{"compound": "Sn3N4", "space_group": "I-43d", "expt.": "Sn3N4 (γ, spinel, Fd-3m): shear modulus 64 GPa (nanoindentation)", "method": "SevenNet-0+D3(BJ) (machine-learned potential)", "G_VRH [GPa]": 38.41, "Young's modulus (Voigt–Reuss–Hill average) [GPa]": 98.91, "elastic stiffness coefficient c11 [GPa]": 102.2, "elastic stiffness coefficient c12 [GPa]": 65.31, "elastic stiffness coefficient c44 [GPa]": 62.51}